{"formula": "In5TlS8", "sg": "#8", "xc": "DFT-r2SCAN", "electron effective mass mn* (density of states) [m_0]": 0.84, "conduction-band effective DOS at 300 K [per cm³]": 1.9e+19, "energy separation to the next conduction band [eV]": 0.54, "hole eff. mass [m_0]": 1.7, "mdh* [m_0]": 3.9, "effective density of states at the valence band edge at 300 K [per cm³]": 1.9e+20}
{"formula": "KNa3Al4Si4O16", "sg": "P63", "xc": "DFT-r2SCAN", "electron effective mass mn* (density of states) [m_0]": 0.49, "conduction-band effective DOS at 300 K [per cm³]": 8.6e+18, "energy separation to the next conduction band [eV]": 1.75, "hole eff. mass [m_0]": 9.6, "mdh* [m_0]": 16, "effective density of states at the valence band edge at 300 K [per cm³]": 1.6e+21}
{"formula": "H9Si3N", "sg": "#2", "xc": "r²SCAN+rVV10", "electron effective mass mn* (density of states) [m_0]": 0.69, "conduction-band effective DOS at 300 K [per cm³]": 1.4e+19, "energy separation to the next conduction band [eV]": 1.04, "hole eff. mass [m_0]": 2.4, "mdh* [m_0]": 2.7, "effective density of states at the valence band edge at 300 K [per cm³]": 1.1e+20}
{"formula": "Sr2IO5", "sg": "#5", "xc": "DFT-r2SCAN", "electron effective mass mn* (density of states) [m_0]": 2.3, "conduction-band effective DOS at 300 K [per cm³]": 8.6e+19, "separation between the lowest conduction band and the next one of the same spin [eV]": 3.33, "hole eff. mass [m_0]": 13, "mdh* [m_0]": 13, "effective density of states at the valence band edge at 300 K [per cm³]": 1.1e+21}
{"formula": "Pt3TeS8", "sg": "R-3m", "xc": "r²SCAN+rVV10", "electron effective mass mn* (density of states) [m_0]": 0.97, "conduction-band effective DOS at 300 K [per cm³]": 2.4e+19, "energy separation to the next conduction band [eV]": 0.06, "hole eff. mass [m_0]": 3.0, "mdh* [m_0]": 11, "effective density of states at the valence band edge at 300 K [per cm³]": 9.6e+20}
{"formula": "Mn2CaBa4O9", "sg": "#150", "xc": "r²SCAN+U", "electron effective mass mn* (density of states) [m_0]": 9.8, "conduction-band effective DOS at 300 K [per cm³]": 7.7e+20, "separation between the lowest conduction band and the next one of the same spin [eV]": 0.00, "hole eff. mass [m_0]": 15, "mdh* [m_0]": 8.3, "effective density of states at the valence band edge at 300 K [per cm³]": 6e+20}
{"formula": "TcBa2NaN4", "sg": "#59", "xc": "DFT-r2SCAN", "electron effective mass mn* (density of states) [m_0]": 1.3, "conduction-band effective DOS at 300 K [per cm³]": 3.6e+19, "energy separation to the next conduction band [eV]": 0.53, "hole eff. mass [m_0]": 2.7, "mdh* [m_0]": 3.5, "effective density of states at the valence band edge at 300 K [per cm³]": 1.6e+20}
{"formula": "Y4N2SeS2", "sg": "#12", "xc": "DFT-r2SCAN", "electron effective mass mn* (density of states) [m_0]": 1.7, "conduction-band effective DOS at 300 K [per cm³]": 5.7e+19, "energy separation to the next conduction band [eV]": 0.81, "hole eff. mass [m_0]": 0.69, "mdh* [m_0]": 0.98, "effective density of states at the valence band edge at 300 K [per cm³]": 2.4e+19}
{"formula": "NaYZnSe3", "sg": "P21/m", "xc": "r²SCAN+rVV10", "electron effective mass mn* (density of states) [m_0]": 0.98, "conduction-band effective DOS at 300 K [per cm³]": 2.4e+19, "energy separation to the next conduction band [eV]": 0.38, "hole eff. mass [m_0]": 0.90, "mdh* [m_0]": 1.9, "effective density of states at the valence band edge at 300 K [per cm³]": 6.8e+19}
{"formula": "Ti3Y2O9", "sg": "#62", "xc": "DFT-r2SCAN", "electron effective mass mn* (density of states) [m_0]": 2.4, "conduction-band effective DOS at 300 K [per cm³]": 9.1e+19, "energy separation to the next conduction band [eV]": 0.00, "hole eff. mass [m_0]": 3.3, "mdh* [m_0]": 5.4, "effective density of states at the valence band edge at 300 K [per cm³]": 3.2e+20}
{"formula": "PmCsGeBr6", "sg": "#149", "xc": "r²SCAN+rVV10", "electron effective mass mn* (density of states) [m_0]": 2.5, "conduction-band effective DOS at 300 K [per cm³]": 1e+20, "energy separation to the next conduction band [eV]": 0.24, "hole eff. mass [m_0]": 8.3, "mdh* [m_0]": 8.7, "effective density of states at the valence band edge at 300 K [per cm³]": 6.4e+20}
{"formula": "Cr2MgCuBa2F14", "sg": "#15", "xc": "r²SCAN+U", "electron effective mass mn* (density of states) [m_0]": 22, "conduction-band effective DOS at 300 K [per cm³]": 2.5e+21, "separation between the lowest conduction band and the next one of the same spin [eV]": 0.00, "energy separation to the opposite-spin conduction band minimum [eV]": 2.97, "mdh* [m_0]": 14, "effective density of states at the valence band edge at 300 K [per cm³]": 1.3e+21}
{"formula": "SrLaFeRuO6", "sg": "Pc", "xc": "r²SCAN+U", "electron effective mass mn* (density of states) [m_0]": 6.3, "conduction-band effective DOS at 300 K [per cm³]": 4e+20, "separation between the lowest conduction band and the next one of the same spin [eV]": 0.00, "hole eff. mass [m_0]": 3.3, "mdh* [m_0]": 6.9, "effective density of states at the valence band edge at 300 K [per cm³]": 4.5e+20}
{"formula": "TlNp(SO4)2", "sg": "C2/m", "xc": "DFT-r2SCAN", "electron effective mass mn* (density of states) [m_0]": 31, "conduction-band effective DOS at 300 K [per cm³]": 4.2e+21, "separation between the lowest conduction band and the next one of the same spin [eV]": 0.30, "energy separation to the opposite-spin conduction band minimum [eV]": 0.77, "hole eff. mass [m_0]": 29, "mdh* [m_0]": 14}
{"formula": "La2P3N7", "sg": "#15", "xc": "DFT-r2SCAN", "electron effective mass mn* (density of states) [m_0]": 2.4, "conduction-band effective DOS at 300 K [per cm³]": 9.1e+19, "energy separation to the next conduction band [eV]": 0.00, "hole eff. mass [m_0]": 2.4, "mdh* [m_0]": 2.9, "effective density of states at the valence band edge at 300 K [per cm³]": 1.2e+20}
{"formula": "Mn2SrRaO6", "sg": "#194", "xc": "r²SCAN+U", "electron effective mass mn* (density of states) [m_0]": 4.2, "conduction-band effective DOS at 300 K [per cm³]": 2.2e+20, "separation between the lowest conduction band and the next one of the same spin [eV]": 0.00, "hole eff. mass [m_0]": 4.2, "mdh* [m_0]": 3.4, "effective density of states at the valence band edge at 300 K [per cm³]": 1.6e+20}